DFT results

a slab model of the tetragonal HfO2 (101) surface (P42/nmc, free-standing, 6 cation layers) (indexed on a 3.6 × 3.6 × 5.2 Å cell, bare, doped with 1 Y for Hf and 1 interstitial H per 45 Å² cell, dopants in the second cation layer) was studied in r²SCAN+rVV10 (remark: not checked against measurements; the doped film is only metastable), where its average effective coordination number of Y equals 7.8, its average bond length around yttrium equals 2.345 Å, its average Bader charge of Y equals 2.26 e, its shortest interatomic distance between Y and H equals 2.71 Å and its change in bond vectors far from the dopant atoms (mean) equals 0.02 Å.